Calculated properties

a free-standing (100) film of 6 cation layers cut from non-polar orthorhombic (Pbcn) Hf0.5Zr0.5O2, indexed on a 4.9 × 5.7 × 5.2 Å cell, Hf and Zr in alternate planes, at +3% biaxial strain, bare by r²SCAN+rVV10 (remark: not checked against measurements) -> longitudinal in-plane stress along the cell's 5.37 Å side in an equally strained bulk crystal (tension taken as positive) 5.73 GPa, bulk in-plane stress normal to the 5.37 Å cell axis at the film's strain (negative if compressive) 3.90 GPa, magnitude of σ_xy in the identically strained bulk (x along the 5.37 Å cell edge, y in-plane) 0.00 GPa, surface stress component parallel to the 5.37 Å lattice vector (positive = tensile) -4.30 N/m, diagonal component of the surface stress tensor perpendicular to the 5.37 Å lattice vector (tension taken as positive) -1.55 N/m, magnitude of the surface stress f_xy (x along the 5.37 Å cell edge) 0.05 N/m